Calculated properties

Crystal & Space group & Case & Theory & Remark & Specific surface energy [J m-2] \\
\hline
Zr$_{3}$IrNi$_{2}$Zn$_{3}$(10-10) slab & P-62m, #189 & 6.1 Å film & DFT (r2SCAN) & - & 2.2 \\
Ti$_{2}$C (dititanium carbide) & Pnma, #62 & (100) facet, 14.9 Å film & SevenNet-l3i5 (machine-learned potential) & - & 2.1 \\
BaCo6As4 & I4/mmm & (101) surface, 11.2 Å film & SevenNet-0 (machine-learned potential) & - & 1.1 \\
TiV2Mo & F-43m & (110) surface, 6.5 Å film & DFT (r2SCAN) & - & 2.4 \\
YPtNi(10-10) slab & P-62m, #189 & 5.9 Å film & hybrid DFT (HSE06) & doubtful: it includes the strain energy of another functional's geometry & 1.7 \\
BaPtZn(11-20) slab & P6$_{3}$/mmc, #194 & 8.8 Å film & DFT (r2SCAN) & - & 0.7 \\
Ba$_{2}$Au(100) slab & I4/mcm, #140 & 15.7 Å film & r²SCAN+rVV10 & - & 0.4 \\
AgCuAl$_{3}$(11-20) slab & P-3m1, #164 & 8.4 Å film & r²SCAN+SOC & doubtful: it includes the strain energy of another functional's geometry & 0.9 \\
MgPbSnSe3 & P3m1 & (11-20) surface, 8.3 Å film & revTPSS & doubtful: it includes the strain energy of another functional's geometry & 0.3 \\
ZrAl$_{2}$Si(100) slab & I4/mmm, #139 & 3.8 Å film & DFT (r2SCAN) & - & 1.8 \\
Y4CuIn & P21/m & (110) surface, 8.3 Å film & r²SCAN+SOC & doubtful: it includes the strain energy of another functional's geometry & 1.1 \\
Ba$_{2}$SbSnP(100) slab & P2$_{1}$/m, #11 & 22.1 Å film & PET-OMAD-S (machine-learned potential) & - & 0.2 \\
Y$_{2}$Pt$_{2}$In(100) slab & P4/mbm, #127 & 11.5 Å film & r²SCAN+SOC & - & 1.5 \\
BaPtNiAl5 & Imm2 & (100) surface, 6.2 Å film & WC & doubtful: it includes the strain energy of another functional's geometry & 1.4 \\
BaSr$_{2}$Mg$_{2}$In$_{2}$(11-20) slab & R-3m, #166 & 5.2 Å film & DFT-PBEsol & - & 0.6 \\
Sr2Fe2OSe2F2 & I4/mmm & (100) surface, 6.0 Å film & HSEsol & doubtful: it includes the strain energy of another functional's geometry & 1.1 \\
FePt$_{4}$Pd$_{4}$(100) slab & I4/mmm, #139 & 8.2 Å film & hybrid DFT (HSE06) & doubtful: it includes the strain energy of another functional's geometry & 1.9 \\
Pd2NiAu & R-3m & (10-10) surface, 7.9 Å film & DFT (r2SCAN) & - & 1.6 \\
Rh$_{2}$Pt(0001) slab & P-3m1, #164 & 19.9 Å film & HSE03+SOC & doubtful: it includes the strain energy of another functional's geometry & 2.4 \\
SrPdP(001) slab & P2$_{1}$3, #198 & 6.4 Å film & DFT-PBEsol & - & 1.1 \\
Pb$_{2}$SnSTe$_{2}$(11-20) slab & P3m1, #156 & 6.6 Å film & hybrid DFT (HSE06) & - & 0.3 \\
ZrGe$_{2}$O$_{6}$(10-11) slab & P-31m, #162 & 12.4 Å film & DFT (r2SCAN) & - & 1.3 \\
Ba$_{2}$Si (dibarium silicide) & Pnma, #62 & (001) facet, 19.9 Å film & optB88-vdW & doubtful: it includes the strain energy of another functional's geometry & 0.5 \\
Pb$_{2}$CdSe$_{3}$(10-10) slab & P-3m1, #164 & 14.6 Å film & DFT-PBEsol & - & 0.4 \\
ScCoBN(100) slab & P4/nmm, #129 & 4.9 Å film & PET-OMat-S (machine-learned potential) & - & 2.2 \\
MgRuO4 & P21/c & (001) surface, 7.5 Å film & MS0 & doubtful: it includes the strain energy of another functional's geometry & 1.1 \\
LaAg$_{2}$Al$_{2}$(100) slab & P4/nmm, #129 & 6.6 Å film & HSEsol & doubtful: it includes the strain energy of another functional's geometry & 1.3 \\
Ag2Zn3Ga2 & C2/m & (100) surface, 17.3 Å film & r²SCAN+SOC & doubtful: it includes the strain energy of another functional's geometry & 1.0 \\
Y$_{3}$Cu(110) slab & P4/mmm, #123 & 4.9 Å film & MACE-MPA-0 (machine-learned potential) & - & 0.8 \\
CaLa2Ru & C2/m & (100) surface, 6.3 Å film & rev-vdW-DF2 & doubtful: it includes the strain energy of another functional's geometry & 0.5 \\
K2NiF4-type Ca2SiO4 & I4/mmm & (100) surface, 5.3 Å film & DFT-PBEsol & - & 1.3 \\
TiVMoCo(110) slab & P4mm, #99 & 6.4 Å film & MACE-MPA-0 (machine-learned potential) & - & 2.3 \\